DFT results

CoSi (P213, cubic), random substitution of silicon by boron, 12% Si-site defects, equivalent to 6.2 in every 100 lattice sites, spins initialized ferromagnetically; DFT (PBEsol); closest B···B contact: 2.54 Å; minimum interatomic distance r_min for B-Si pairs: 2.49 Å; minimum interatomic distance r_min for B-Co pairs: 2.06 Å; closest Si···Si contact: 2.59 Å; minimum interatomic distance r_min for Si-Co pairs: 2.21 Å; closest Co···Co contact: 2.47 Å